DFT results

Q: What does DFT-PBEsol give for Al₃Ag in P4/mmm (fixed Ru₃Ag cell)?
A: The average distance from each atom to its closest neighbor is 2.687 Å and the mean bond length between the Al site and its 12 nearest neighbours is 2.718 Å.

Task: estimate the DFT-PBEsol result for InAl2As3 in P3m1 (on the lattice of InAl2Sb3).
Answer: average distance from each atom to its closest neighbor 2.668 Å and mean bond length between the As site and its 4 nearest neighbours 2.722 Å

Q: What does DFT-PBEsol give for HfZrCO in P4/mmm (on the lattice of HfZrCN)?
A: The average distance from each atom to its closest neighbor is 2.290 Å and the mean bond length between the O site and its 6 nearest neighbours is 2.292 Å.

Q: What does DFT-PBEsol give for GaAl₂As₃ in I-4m2 (fixed GaAl₂P₃ cell)?
A: The average distance from each atom to its closest neighbor is 2.364 Å and the mean bond length between the As site and its 4 nearest neighbours is 2.365 Å.

Task: estimate the DFT-PBEsol result for Ti₂VCN₂ in I4mm (fixed Ti₂HfCN₂ cell).
Answer: average distance from each atom to its closest neighbor 2.120 Å and mean bond length between the V site and its 6 nearest neighbours 2.172 Å

Q: What does DFT (r2SCAN) give for BaCu2Se2 in I4/mmm (-1.5% biaxial strain in the (001) plane, other dimensions held)?
A: The average distance from each atom to its closest neighbor is 2.659 Å, the shortest Se–neighbor distance in the first coordination shell is 2.488 Å and the maximum distance from Se to its first-shell neighbors is 2.488 Å.

Task: estimate the DFT-PBEsol result for fluorite CdF₂ in Fm-3m (+2.25% biaxial strain in (001), no Poisson relaxation).
Answer: average distance from each atom to its closest neighbor 2.363 Å, shortest Cd–neighbor distance in the first coordination shell 2.363 Å and maximum distance from Cd to its first-shell neighbors 2.363 Å

Q: What does DFT (r2SCAN) give for ordered Sn₀.₂₅Si₀.₇₅ in P3m1 (+2% biaxial strain in (0001), no Poisson relaxation)?
A: The average distance from each atom to its closest neighbor is 2.448 Å, the shortest Si–neighbor distance in the first coordination shell is 2.377 Å and the maximum distance from Si to its first-shell neighbors is 2.625 Å.

Q: What does DFT-PBEsol give for NbSiAs in P4/nmm (+2% biaxial strain in (001), no Poisson relaxation)?
A: The average distance from each atom to its closest neighbor is 2.631 Å, the shortest As–neighbor distance in the first coordination shell is 2.711 Å and the maximum distance from As to its first-shell neighbors is 3.082 Å.

Task: estimate the DFT-PBEsol result for WMo3 in P4/mmm (on the lattice of NbMo3).
Answer: average distance from each atom to its closest neighbor 2.738 Å and mean bond length between the W site and its 8 nearest neighbours 2.738 Å

Q: What does DFT (r2SCAN) give for PbHCl in P4/nmm (fixed PbFCl cell)?
A: The average distance from each atom to its closest neighbor is 2.670 Å and the mean bond length between the H site and its 4 nearest neighbours is 2.448 Å.

Task: estimate the DFT-PBEsol result for CuAl₂ in P4/mmm (fixed IrAl₂ cell).
Answer: average distance from each atom to its closest neighbor 2.544 Å and mean bond length between the Cu site and its 10 nearest neighbours 2.594 Å